ordered BaIn$_{0.5}$Ga$_{1.5}$Ge$_2$ [P$\bar{4}$m2], neutral indium-on-germanium antisite (site 3 of 3), 30-atom cell, from the pure elements | PET-MAD-S 1.6 (machine-learned potential) | formation energy: -0.31 eV
Ti$_3$SnC [P4/mbm] | OFR2 (remark: doubtful: it includes the strain energy of another functional's geometry) | formation energy: -0.66 eV/atom
Pb$_3$S$_2$Se [P2$_1$/m] | GGA-PBEsol (remark: doubtful: it relaxed to a cell whose proportions differ from the given one's by over 8%) | bulk modulus: 57 GPa
MgSnC$_2$O$_6$ [R$\bar{3}$], gallium atom occupying a carbon lattice site, 1 in 14 | r²SCAN | net spin moment of the cell: 1 μB | largest spin moment on one atom: 0.057 μB
Ti3NiAl6 [Amm2] | r²SCAN | density: 3.975 g/cm³ | mean distance to the nearest neighbour: 2.687 Å | lattice constant a: 3.966 Å | lattice constant b: 3.986 Å | lattice constant c: 19.25 Å | mean distance from Ti to its 12 nearest neighbours: 2.789 Å
La$_3$Bi$_2$Te(010) slab [Immm], 9.8 Å film | r2SCAN+D3(BJ)-ATM+SOC (remark: doubtful) | density of states within about 0.2 eV of the Fermi level: 0.361 states/eV per atom
BeCN$_2$ [I$\bar{4}$m2] | GGA-PBEsol | elastic constant C33: 462.6 GPa | elastic constant C44: 8.49 GPa | Poisson's ratio (Hill average): 0.366
ordered Hf$_{2.5}$Zr$_{0.5}$AlC [Amm2] | PET-OMat-S (machine-learned potential) | formation energy: -0.63 eV/atom
Pb$_4$CdSe$_2$Te$_3$ [Cm], iodine atom occupying a selenium lattice site (next to 3 Cd and 3 Pb), 1 in 6 | LDA (remark: doubtful: it includes the strain energy of another functional's geometry) | substitution energy: 0.01 eV
LaScNi$_2$Sn$_2$(10$\bar{1}$0) slab [P$\bar{3}$m1], 15.3 Å film | GGA-PBEsol | surface energy: 1.72 J/m2
Co₂PrSi₂ [I4/mmm, no. 139], (100) face, t_film = 3.9 Å | GGA-PBEsol | magnetic moment: 0.18 μB/atom
Fe3Ga, (10-10) film, about 13 Å thick, with Ni for the outermost Fe | BEEF-vdW | calculated band gap: 0.00 eV
Ti$_4$Nb$_2$CN$_5$ [C2/m] | r2SCAN+D3(BJ) (remark: doubtful: it includes the strain energy of another functional's geometry) | formation energy: -1.64 eV/atom
Sr$_2$ZnGa$_4$Ge$_3$ [P$\bar{4}$m2], neutral vacant gallium site (site 3 of 3), 30-atom cell | GGA-PBEsol | density of states within about 0.4 eV of the Fermi level: 0.320 states/eV per atom
InCrBF$_6$ [P1] | optB86b-vdW | largest spin moment on one atom: 3.640 μB
ScB$_4$(100) slab [P4/mbm], 3.5 Å film | HSE | ionization potential: 4.38 eV